| compound | symmetry | case | functional | result |
|---|---|---|---|---|
| S4SnTe | Pmn21 | two-dimensional crystal, 1 monolayer | r²SCAN+D3(BJ) | cleaving energy 0.29 J m⁻² |
| InPdPtY | F-43m | - | LDA | calculated band gap 0.00 eV |